{"formula": "ordered Cs2Rb0.5K0.5P", "sg": "P-62m", "xc": "PBEsol", "formation energy [eV per atom]": -0.20}
{"formula": "Ti3Nb2ZrGe2Si", "sg": "Amm2", "xc": "MACE-MPA-0 (machine-learned potential)", "formation energy [eV per atom]": -0.69}